CuNi$_{3}$ (Pm-3m), at 4 GPa by DFT (PBEsol) (remark: doubtful) -> density of states within about 0.2 eV of the Fermi level 1.153 states/eV per atom, spin polarisation near the Fermi level -53.91 %
NbTiV$_{2}$Si$_{4}$ (Pmmm) by r2SCAN meta-GGA -> density of states within about 0.2 eV of the Fermi level 0.622 states/eV per atom
Ti$_{2}$AlN (P6$_{3}$/mmc), +1% biaxial strain in the (10-10) plane, other dimensions held by DFT (PBEsol) -> density of states within about 0.2 eV of the Fermi level 0.473 states/eV per atom, energy relative to the unstrained cell 3.244 meV/atom, mean in-plane stress, positive in tension 3.900 GPa
WSiC$_{2}$ (P3m1), +4.5% shear strain between [11-20] and [1-100] by LAK -> density of states within about 0.2 eV of the Fermi level 0.362 states/eV per atom
PtPdNi2Ge4 (Pm) by DFT (PBE) -> density of states within about 0.2 eV of the Fermi level 0.314 states/eV per atom
gold (Fm-3m) by DFT (PBE) -> density of states within about 0.2 eV of the Fermi level 0.291 states/eV per atom, mean Fermi velocity 13.29 10⁵ m/s, shear modulus (Hill average) 18.62 GPa, Young's modulus (Hill average) 53.50 GPa, elastic constant C11 154.9 GPa, elastic constant C12 133.0 GPa; vs experiment: shear modulus 28.5 GPa (polycrystal, hard-drawn), Young's modulus 79 GPa (fcc), C11 186 GPa (fcc, single crystal, 298 K), C12 157 GPa (fcc)
ordered Ta$_{0.5}$Nb$_{0.5}$Co$_{3}$ (P4/mmm), +2.4% uniaxial strain along [001] by WC -> density of states within about 0.2 eV of the Fermi level 1.061 states/eV per atom
MnFePd$_{6}$ (Fm-3m) by DFT (PBE) -> density of states within about 0.2 eV of the Fermi level 1.660 states/eV per atom, largest spin moment on one atom 4.323 μB
HfNbTi$_{2}$Si$_{4}$ (Pmmm) by RPBE -> density of states within about 0.2 eV of the Fermi level 0.567 states/eV per atom
PtNi$_{3}$Si$_{4}$ (Pm), +2.4% biaxial strain in the (010) plane, other dimensions held by DFT (PBE) -> density of states within about 0.2 eV of the Fermi level 0.314 states/eV per atom, mean in-plane stress, positive in tension 7.858 GPa
RuPdPtNi (Pmmm), on the lattice of RuCoPtNi by DFT (PBE) -> density of states within about 0.2 eV of the Fermi level 1.452 states/eV per atom, mean Fermi velocity 3.092 10⁵ m/s, largest spin moment on one atom 0.001 μB
TaSiC$_{2}$ (P3m1) by LAK -> density of states within about 0.2 eV of the Fermi level 0.173 states/eV per atom